DFT results

| crystal | space group | theory | volume [Å³/atom] |
|---|---|---|---|
| Ba2SbNbTe6 | P-3m1 | PET-OMat-S (machine-learned potential) | 37.0 |
| GaAl3N4 | No. 215 | r2SCAN | 10.7 |